Calculated properties

r2SCAN meta-GGA predicts that CsLi<sub>2</sub>(NH<sub>2</sub>)<sub>3</sub> [No. 63] has a mass per unit volume of 2.47 g/cm3, an E<sub>hull</sub> (compound itself excluded from the hull) of -1 meV per atom and a cohesive energy of 3.21 eV atom⁻¹.
G0W0 with spin-orbit coupling gives ordered TlI<sub>1.5</sub>Br<sub>0.5</sub> [No. 12] a theoretical band gap E<sub>g</sub> of 2.30 eV.